Calculated properties

[rev-vdW-DF2 with HSE06 band edges] polar orthorhombic zirconium oxide, F atom occupying an O lattice site (F_O), 4a site coordinated by 3 Zr and 1 O, average neighbour distance 2.23 Å, with elemental reservoirs (remark: not checked against measurements): defect formation energy E^f for a mid-gap Fermi level = -0.81 eV, lowest-formation-energy charge state at midgap = 1 e
[HSE06-D3//r²SCAN+rVV10] hexafluoroacetylacetone (enol) adsorbed on amorphous HfO2 with 6.7 OH per nm², coverage 0.84 per nm², reacted: split into C5HO2F6 (on Hf) and H (on O), 1 O-H bond opened (remark: not checked against measurements; one small patch, and a learned potential made the glass; other products may be lower): E_ads for reactive adsorption from the gas phase (negative if exothermic) = -1.71 eV
[DD-PBE0 on HSE06 geometries] diamond cubic Si (Fd-3m), Fe on Si's site, charge -1, spin 5/2, about Td symmetry, nucleus: Si with 4 Si at 2.35 to 2.36 Å, 5.94 Å from the atom with the most spin, mean of 12 alike (remark: the isotropic part lacks core polarization): isotropic ²⁹Si hyperfine parameter A_iso = -3.51 MHz, anisotropic ²⁹Si hyperfine constant b (A∥ = a + 2b) = -0.57 MHz
[r²SCAN + harmonic transition-state theory] Cu (Fm-3m), P migration by the interstitial mechanism, under 1 bar each of PH3 and H2, as if the solution stayed dilute and no compound formed (remark: not checked against measurements): common logarithm of the permeability coefficient in atoms per metre per second at 100 °C = -16.3, common logarithm of the permeability coefficient in atoms per metre per second at 400 °C = 1.5, common logarithm of the permeability coefficient in atoms per metre per second at 800 °C = 9.9
[HSE] zinc-blende Si₀.₅Ge₀.₅ (F4̄3m, #216), Cr atom occupying a Si lattice site (Cr_Si), ordered alloy, lowest-energy configuration for each charge state (remark: not checked against measurements): relaxation volume ΔV_rel of the 0 charge state = 5.6 Å^3, dE_f/dε for biaxial strain in the (001) plane, tension positive, q = 0 = -39 meV/%, dE_f/dε (uniaxial stress ∥ [110], tensile ε > 0, q = 0) = -19 meV/%
[CCSD(T)//PBE0-D3(BJ)] gas-phase reaction IrCl(CO)2 + NH3 → Ir(NH2)(CO)2 + HCl (remark: not checked against measurements): molar enthalpy of reaction, Δ_rH_m, at 298 K = 49.5 kJ mol⁻¹
[HSE] an O vacancy near the interface of amorphous Al2O3 on amorphous InGaZnO4, 0.6 Å into the amorphous Al2O3 from interface 1, at a site bonded to 3 Al, Fermi level at the VBM of amorphous InGaZnO4, against O2 molecules (remark: one site in one model; not converged with the cell's size; a lower structure may be missing; not checked against measurements): formation energy, charge state +2 = -2.17 eV
[r²SCAN] amorphous InGaZnO₄ with a low mass density of 5.24 g cm⁻³, O atom (bonded to 2 Ga and 2 Zn; 3.57 Å from the defect) at interstitial H (charge +1; as a hydroxyl; nearest metals Zn at 2.7 Å, Zn at 2.7 Å, Zn at 2.7 Å, Zn at 3.5 Å and In at 3.8 Å) (remark: such values missed their lab check; a learned potential made the glass): ¹⁷O NMR quadrupolar coupling parameter C_Q = -3.15 MHz, quadrupolar asymmetry = 0.20
[HISS] amorphous Ga₂O₃ containing one interstitial O₂ molecule, void-adjacent site where it sits as triplet O₂ in charge state 0, neither O bonded to a metal (remark: a learned potential made the glass; not checked against measurements, and a related check on crystals missed; one site in one model): correlation energy U including structural relaxation = -0.01 eV
[PBE0-D3(BJ)//ωB97X-D3(BJ)] gas-phase electron-impact dissociative ionization P(O)H + e⁻ → O⁺ + PH + 2e⁻ (remark: not checked against measurements): thermochemical threshold E_th(0 K) = 19.40 eV
[ωB97M-V//ωB97X-D3(BJ)] gas-phase dissociative ionization e⁻ + GeCl(OMe) → Ge(OMe) + Cl⁺ + 2 e⁻ (remark: not checked against measurements): thermochemical threshold E_th(0 K) = 17.30 eV
[r²SCAN+rVV10] clean MgO(100) surface, surface O atom (bonded to 5 Mg, and to C of the adsorbate; 0.3 Å above the adsorbate-free surface's top heavy atom) beside intact adsorbed HCOOH, surface coverage 0.71 nm⁻² (remark: at best metastable, as a reacted form is lower): min. O-Mg bond distance = 2.12 Å, maximum O–Mg bond length = 2.46 Å, O(surface)-C(adsorbate) bond distance = 1.49 Å
[r²SCAN+rVV10//rev-vdW-DF2] reaction Ru(PhEt)(chd)* → Ru(PhEt)* + chd* on Ru(0001), PhEt: ethylbenzene, chd: 1,3-cyclohexadiene (remark: the same calculation in rev-vdW-DF2 missed its lab check; the path may rise further; only an estimate, as no saddle converged): E_TS − E_IS, with the adsorbed reactant as initial state = 1.80 eV, E_TS relative to the gas-phase reactant = -0.59 eV
[transition-state theory on r²SCAN on r²SCAN+rVV10 geometries] a-SiO₂, one H2O molecule (remark: the same calculation in r2SCAN+rVV10 missed its lab check on average over such films; a learned potential made the glass; uncertain by an order of magnitude or more; a real film may be far more permeable; in some cells what the saddle joins is unconfirmed, or the barrier is only a lower bound for its path, or the gas only turns or shifts at the saddle, or one of the path's saddles is unconfirmed, so the barrier may be too low, or the top is approximate, as no saddle converged, or a lower path may be missing): lg P at 200 °C (permeability P in mol/(m·s·Pa), dilute permeant, median over 5 cells) = -19.5, lg P at 400 °C (permeability P in mol/(m·s·Pa), dilute permeant, median over 5 cells) = -18.1, lg P at 900 °C (permeability P in mol/(m·s·Pa), dilute permeant, median over 5 cells) = -16.6
[rev-vdW-DF2 with HSE06 band edges] wurtzite zinc(II) oxide (P6₃mc, #186), F atom occupying an O lattice site (F_O), using elemental reference phases for the atomic chemical potentials (remark: not checked against measurements): defect formation energy E^f for a mid-gap Fermi level = -1.29 eV, lowest-formation-energy charge state at midgap = 1 e
[r²SCAN+rVV10 on rescaled rev-vdW-DF2 geometries] one Hf atom filling a single Nb vacancy 4.1 Å beneath the Si-terminated (101̄2) facet of NbSi₂ (remark: the same calculation in rev-vdW-DF2 missed its lab check on pure metals): Hf_Nb defect formation energy with chemical potentials from solid Hf and solid Nb = 0.31 eV